Simulation summary

crystal	space group	case	theory	remark	result
ordered Al0.8In0.2P0.4Sb0.6	Imm2	-	DFT-PBEsol	-	hole eff. mass (directional harmonic avg.) 0.193 m0; enthalpy of mixing ΔH_mix from the Imm2 end members In5P2Sb3 and Al5P2Sb3 12.22 meV atom⁻¹
barium tin sulfide Ba5SnS6	C2/m	-	DFT (r2SCAN)	doubtful	hole eff. mass (directional harmonic avg.) 1.710 m0
Sr2TiO3F2	P4/nmm	-	DFT (r2SCAN)	-	hole eff. mass (directional harmonic avg.) 1.473 m0
zinc indium selenide	P-42m	-	DFT-PBEsol	-	hole eff. mass (directional harmonic avg.) 0.253 m0; Hill shear modulus 20.36 GPa; polycrystalline Young's modulus (Hill) 51.94 GPa; elastic constant C11 54.71 GPa; elastic constant C12 30.32 GPa; elastic constant C13 30.75 GPa
HfO2	Pbcn	-	DFT-PBEsol	doubtful	hole eff. mass (directional harmonic avg.) 2.938 m0
Hf3Zr2S5Se5	Cm	sheet, 1 layer	r2SCAN+D3(BJ)	-	hole eff. mass (directional harmonic avg.) 0.223 m0
potassium silver zirconium selenide KAg3ZrSe4	P-43m	-	DFT-PBEsol	-	hole eff. mass (directional harmonic avg.) 0.642 m0; Hill shear modulus 3.26 GPa; polycrystalline Young's modulus (Hill) 9.49 GPa; elastic constant C11 53.88 GPa; elastic constant C12 25.60 GPa; elastic constant C44 0.39 GPa
ordered Sr2AsCl0.5Br0.5	P2/m	-	DFT-PBEsol	-	hole eff. mass (directional harmonic avg.) 0.556 m0; Hill shear modulus 18.69 GPa; polycrystalline Young's modulus (Hill) 46.62 GPa; largest normal-mode wavenumber at the simulation cell's Brillouin-zone center 175.3 cm-1; ν_VRH 0.247; speed of sound (longitudinal, polycrystalline) 3.684 km/s
HgPF6Br	P1	-	GLLB-SC	doubtful	hole eff. mass (directional harmonic avg.) 6.131 m0
Sr2Ga2TaNbO10	P-1	-	DFT-PBEsol	-	hole eff. mass (directional harmonic avg.) 2.531 m0; median photon energy hν for optical transitions 7.441 eV; enthalpy of mixing ΔH_mix from the C2/c end members SrGaTaO5 and SrGaNbO5 0.111 meV atom⁻¹
ordered PtS0.5SeTe0.5	P2_1	two-dimensional structure, 4 layers	r2SCAN+rVV10	-	hole eff. mass (directional harmonic avg.) 0.809 m0
GaSeF	Pnnm	-	MS-B86bl	doubtful	hole eff. mass (directional harmonic avg.) 0.704 m0